When neutral V_Ni in orthorhombic nickel monosilicide (space group Pnma) (32-atom simulation cell) is calculated with PBE, the density of states within about 0.4 eV of the Fermi level is 0.300 states/eV per atom.

We ran PBE on neutral V_Hf in hexagonal ordered Hf0.5Zr0.5 (space group P-6m2) (36-atom simulation cell) and found that its density of states within about 0.4 eV of the Fermi level is 0.972 states/eV per atom.

We ran PBEsol on Ge_P in orthorhombic titanium(III) orthophosphate (space group Cmcm) (16.7% Ge-doped) and found that its density of states within about 0.4 eV of the Fermi level is 0.224 states/eV per atom.

We ran PBE on Ag_Ru in CsCl-type ruthenium monoaluminide (site fraction 1/16) (remark: doubtful) and found that its density of states within about 0.4 eV of the Fermi level is 0.668 states/eV per atom.

We ran LAK on hexagonal LuOs3B2 (space group P6/mmm) and found that its density of states within about 0.4 eV of the Fermi level is 0.545 states/eV per atom.

When As substituting for C (site 2 of 2) in Si3CGe2 (space group Cm) (1 in 6) is calculated with GFN1-xTB (tight binding), the density of states within about 0.4 eV of the Fermi level is 0.156 states/eV per atom.

When monoclinic Si4GeC3 (space group Pm) is calculated with PBE, the density of states within about 0.4 eV of the Fermi level is 0.131 states/eV per atom and the energy of mixing from SiGe and SiC in the Ama2 structure is -219.5 meV/atom.

When a neutral N vacancy in Ti2CN (space group R-3m) (28-atom cell) is calculated with LDA, the density of states within about 0.4 eV of the Fermi level is 0.292 states/eV per atom.